Calculated properties

formula  space group  case  method  remark  average electron effective mass [m₀]  measured
h-BN  P63/mmc  -1% biaxial strain in the (0001) plane  rev-vdW-DF2  -  0.52  -
Bi₅Sb₃S₁₂  Pm, No. 6  -  DFT-PBEsol  -  0.54  -
AlScTa₂O₈  P2, No. 3  +2% uniaxial deformation along [001]  DFT-PBEsol  -  1.65  -
YLuO3  P-3m1  on the lattice of LaLuO3  DFT-PBE  -  0.40  -
HfZr₂TiO₈  P2, No. 3  3 GPa  DFT-PBE  -  0.80  -
WMo₃S₈  P6̄m2, No. 187  -  rev-vdW-DF2  -  0.62  -
SnSi₂O₆  C2, No. 5  -2% uniaxial deformation along [001]  rev-vdW-DF2  -  0.55  -
HfSi₂N₄  Cc, No. 9  -3.6% uniaxial deformation along [100]  DFT (r2SCAN)  -  0.55  -
PbH2  P41212  -  DFT (LDA)  -  0.42  -
Sr4PtO6  R-3c  +2% uniaxial strain along [1-100], other dimensions held  DFT-PBEsol  doubtful  2.32  -
PbMgS2  R3m  on the lattice of PbCdS2  DFT-PBE  -  0.81  -
K3TaNb2O9  Cmmm  +1% uniaxial strain along [010], other dimensions held  DFT-PBEsol  -  0.39  -
GaAsP2Se6  P21  -  DFT-PBE  -  0.66  -
β-Si₃N₄  -  (0001) in-plane biaxial strain of +1%  GFN1-xTB (tight binding)  -  1.23  Si3N4 (amorphous): electron mass 0.5 m_e (film, approximate value)
MgPb2Zn5Te8  P3m1  -  DFT-PBEsol  -  0.63  -
pyrochlore Lu₂Zr₂O₇  Fd3̄m, No. 227  -  DFT-PBEsol  -  0.54  -
CdGa₂O₄  I4̄, No. 82  4 GPa  DFT-PBE  -  0.26  -
Cd₄SbB₃O₁₀  Cm, No. 8  (010) in-plane biaxial strain of -2%  DFT (LDA)  -  0.91  -
ScIn₂GaO₆  P6̄m2, No. 187  -  rVV10  -  0.22  -
ZrPtGe  F4̄3m, No. 216  -  LDA+SOC  -  1.13  -
2H-WSe₂  P6₃/mmc, No. 194  -  DFT-PBE  -  0.49  -
HfTi₃O₈  C2/m, No. 12  +0.75% uniaxial deformation along [001]  DFT-PBE  doubtful  0.97  -
Be₄I₅Br₃  P1, No. 1  -  GLLB-SC  -  0.90  -
MgZnO₂  P3m1, No. 156  (101̄0) in-plane biaxial strain of +2%  WC  -  0.23  -